- wurtzite silicon carbide, -0.5% uniaxial strain along [0001]: r2SCAN me* 0.35 mₑ; vs lab value: unstrained SiC (phase not stated): electron mass = 0.6 m_e (mean value)